Simulation summary

The reaction In-O + H2 → In-H + H-O of one molecule with one In-O bond in vitreous InGaZnO4 (a single representative In–O bond, 2.26 Å, whose attacked In has 6 O nearest neighbours and whose leaving O has 2 Zn and 2 In at angles of 90°, 99° and 132° to it, with the molecule next to the bond prior to reaction) was studied in r2SCAN+rVV10 (remark: a learned potential made the glass), where its In–O distance (attacked atom to leaving atom) equals 2.27 angstrom, its In–H distance (attacked atom to the molecule's attacking atom) equals 3.01 angstrom, its distance between the attacking H of the molecule and the transferred H equals 0.75 angstrom and its O(leaving)–H(transferred) distance equals 2.41 angstrom.